Computed values

With r2SCAN+rVV10, we obtain for triclinic SnGeSiS6 (P-1) a cell volume per atom of 23 A^3/atom.

Calculations on the (103) surface of TmB12C2 (Immm) with r²SCAN yield a surface energy σ of 1.8 J m⁻².

Calculations on V5Mn4C3 (I4/mmm) with r²SCAN yield a modulus of elasticity in shear of 116 GPa and an elastic modulus of 281 GPa.

With HSE06, we obtain for rhombohedral MoGaO3 (R-3) a largest local moment of 1.45 Bohr magnetons and a saturation magnetic polarisation Js of 0.00 T.

Calculations on CuZnSiPSe2 (I-42d) with r2SCAN+rVV10 yield a bulk modulus of 81 GPa.

Calculations on triclinic IrBaO4 (P-1) with r²SCAN yield a modulus of elasticity in shear of 23 GPa and an elastic modulus of 63 GPa.

With r2SCAN+U+rVV10, we obtain for VAsO4F (Pmmn) a calculated band gap of 2.3 eV.

Calculations on Al2Ge2O7 (P2/m) with HSE06 yield a calculated band gap of 4.5 eV.

With r²SCAN, we obtain for orthorhombic PdHfSi (Pnma) a net spin moment of 0.0 μB/atom.

Calculations on orthorhombic Nb2Sn2O5 (Pma2) with r2SCAN+rVV10 yield a net spin moment of 0.0 μB/atom.

With HSE06 with spin-orbit coupling, we obtain for Zr2Pt2GeSi (P21/m) a HSE06 band gap including spin–orbit coupling of 0.00 eV.

Calculations on monoclinic Ni15S32 (C2/m) with r²SCAN yield a cell volume per atom of 16 A^3/atom.

Calculations on CrRuSi2 (P21) with r²SCAN yield a bulk modulus of 204 GPa.

Calculations on the (001) orthorhombic VAlBO4 surface (Imma) with r²SCAN yield a surface energy σ of 0.9 J m⁻².

With derived from the RPA on the spins' coupling (on r2SCAN+U's orbitals), we obtain for FeO(OH)·H2O (P21/c) a RPA stabilization energy of the lowest antiferro- or ferrimagnetic order over FM of 158 meV per magnetic atom.

With r2SCAN+U+rVV10, we obtain for Cs3MnI5 (I4/mcm) (remark: the magnetic order is undecided) a largest local moment of 4.50 Bohr magnetons, a saturation magnetic polarisation Js of 0.14 T and a magnetic energy difference ΔE = E_other − EFM (lowest-energy other order) of 0.0 meV per magnetic atom.

With r2SCAN+U, we obtain for monoclinic RuFeO4 (P2/c) a net spin moment of 0.3 μB/atom.

Calculations on orthorhombic SrB2O5H2 (P212121) (spin polarisation off) with r2SCAN+rVV10 yield a calculated band gap of 6.3 eV.

Calculations on monoclinic RuBiO4 (P2/c) with r²SCAN yield a largest local moment of 1.27 Bohr magnetons, a saturation magnetic polarisation Js of 0.00 T and a magnetic energy difference ΔE = E_other − EFM (lowest-energy other order) of -236 meV per magnetic atom.

Calculations on orthorhombic Nb3N (Pnma) with r²SCAN yield a cell volume per atom of 15 A^3/atom.

Calculations on orthorhombic Sn2Pb2Ca3SrPo6Te2 (Fmmm) (start: HSE06) with G0W0 from HSE06 with spin-orbit coupling yield an energy margin of the topological classification (G0W0) of 0.39 eV, an E_inv (G0W0, negative for inverted bands) of -0.39 eV and a lasting inversion energy E_inv at the G_0W_0 level of -0.39 eV.

Calculations on trigonal Mo3SnSiN5 (P-3) with r2SCAN+rVV10 yield a formation energy per atom of -0.7 eV per atom.

With r²SCAN, we obtain for BaMnSbSe4 (P-1) a density of 4.54 g cm⁻³, an energy relative to competing phases of 109 meV per atom and an energy of cohesion of 3.55 eV per atom.

Calculations on trigonal Ru3Fe2Si (P-3m1) with r²SCAN yield a formation energy per atom of -0.3 eV per atom.